formula & system & functional & remark & electron affinity (EA) [eV] \\
\hline
WS$_2$ (tungsten sulfide) & 2D sheet, uniaxial Δa/a$_0$ = +3%, with a the shortest lattice vector & PBE0@PBE & - & 3.56 \\
CoCrCl$_6$ (cobalt chromium chloride) & 2D sheet, lattice parameters set to TiCrCl$_6$ values & PBE & - & 5.32 \\
ordered SnS$_{1.5}$Se$_{0.5}$ & 2D sheet & PBEsol & doubtful & 5.19 \\
Sn$_3$SSe$_5$ & 2D sheet, +1% in-plane biaxial strain & r²SCAN & doubtful & 5.24 \\
Hf$_4$SnPtS$_{12}$ (hafnium tin platinum sulfide) & 2D sheet & PBEsol & - & 5.02 \\
WSSe & sheet & PBE+SOC & doubtful & 3.40 \\
MoSTe & sheet, -2% biaxial strain in its plane & HSE06@PBE & doubtful & 2.96 \\
ZrSn$_2$S$_3$Se$_3$ & 2D sheet & PBEsol & doubtful & 5.73 \\
SnSSe & 2D sheet & LDA & doubtful & 5.30 \\
ZrSnS$_4$ (zirconium tin sulfide) & 2D sheet & HSE06 & - & 6.02 \\
Hf$_6$S$_{10}$TeSe & 2D sheet & PW91 & doubtful & 5.12 \\
WTeSe & 2D sheet & PBE & - & 3.50 \\
CdSn$_5$O$_6$ (cadmium tin oxide) & 2D sheet & PBE & doubtful & 3.20 \\
HfSe$_2$ (hafnium selenide) & 2D sheet & SCAN & - & 4.92 \\
Bi2S3 & sheet & PBEsol+D3(BJ) & - & 4.38 \\
Bi$_5$SbTe$_9$ & 2D sheet, -1% in-plane biaxial strain & PBEsol & - & 4.27 \\
BiSbTe$_3$ & 2D sheet & LDA & - & 4.55 \\
GeSe & sheet, -0.8% uniaxial strain in its plane, at right angles to a shortest lattice vector & LAK & doubtful & 3.64 \\
CdSeMoO6 & sheet & r2SCAN+rVV10 & - & 5.13 \\
ordered Mo$_{0.25}$W$_{0.75}$Se$_2$ & 2D sheet, lattice parameters set to MoW$_3$S$_8$ values & LAK & - & 3.56 \\
GaS & sheet & WC & - & 3.56 \\
ordered AlTe$_{0.5}$Se$_{0.5}$ & 2D sheet, -1% in-plane biaxial strain & PBE0@PBE & doubtful & 3.16 \\
CdI$_2$ (cadmium iodide) & 2D sheet, -1% in-plane biaxial strain & LDA & - & 3.97 \\
CdCl2 & sheet & r²SCAN & - & 3.74 \\